DFT results

Q: What does DD-r2SCAN give for the (V_Al–Si_Al) defect complex in wurtzite AlN [No. 186] (spin magnetic moments of 3 and 2 μB in charge states +1 and 0, respectively) (remark: the spin is unsure)?
A: The configuration coordinate displacement ΔQ for the +1/0 transition is 1.06 amu^½ Å and the maximum ionic displacement between the +1 and 0 charge states is 0.10 Å.